Computed values

Compound, Symmetry, System, Method, Result
SrAu2Al2, P4/nmm, "(100)-oriented surface, t_film = 4.4 Å", r2SCAN, nearest-neighbor distance averaged over all atoms 2.657 Å; extent of the slab's atomic coordinates along the surface normal 2.622 Å; minimum atomic pair distance r_min 2.499 Å
BaMnN3, Cmcm, "(100) surface, 4.2 Å film", PBEsol, nearest-neighbor distance averaged over all atoms 1.704 Å; extent of the slab's atomic coordinates along the surface normal 3.061 Å; minimum atomic pair distance r_min 1.207 Å
NiAu, P4/nmm, "(001) surface, 6.9 Å film", PBEsol, nearest-neighbor distance averaged over all atoms 2.511 Å; extent of the slab's atomic coordinates along the surface normal 4.755 Å; minimum atomic pair distance r_min 2.396 Å
Cr2Te2BrI, Pmm2, "sheet, 2-layer slab", r2SCAN+D3(BJ), nearest-neighbor distance averaged over all atoms 2.661 Å; out-of-plane distance between the outermost atoms 14.11 Å; mean interlayer spacing ⟨d⟩ 8.099 Å
PdAg, P-6m2, "(11-20) surface, 5.6 Å film", r2SCAN, nearest-neighbor distance averaged over all atoms 2.734 Å; extent of the slab's atomic coordinates along the surface normal 4.216 Å; minimum atomic pair distance r_min 2.692 Å
ZrTi2V2N5, I4/mmm, "(001)-oriented surface, t_film = 10.6 Å", r2SCAN, nearest-neighbor distance averaged over all atoms 2.040 Å; extent of the slab's atomic coordinates along the surface normal 8.675 Å; minimum atomic pair distance r_min 1.938 Å
GeP, P-3m1, "sheet, 3-layer slab", rev-vdW-DF2, nearest-neighbor distance averaged over all atoms 2.369 Å; out-of-plane distance between the outermost atoms 18.70 Å; mean interlayer spacing ⟨d⟩ 7.060 Å
SrCa3Zn2, P4mm, "(110)-oriented surface, t_film = 7.9 Å", r2SCAN, nearest-neighbor distance averaged over all atoms 3.129 Å; extent of the slab's atomic coordinates along the surface normal 5.782 Å; minimum atomic pair distance r_min 3.029 Å